DFT results

When Hg2W3MoSe6S2 [P-3m1, #164] (temperature: 300) is calculated with Boltzmann equation in r²SCAN+rVV10, the average κ_L at 300 K (BTE, r2SCAN) is 7.59 W/(m K), the mean relative spectral width of the phonon modes at 300 K from Boltzmann transport theory at the r²SCAN level is 5.80 % and the fraction of the phonon thermal conductivity carried by interband tunneling at 300 K (r2SCAN BTE) is 3.00 %.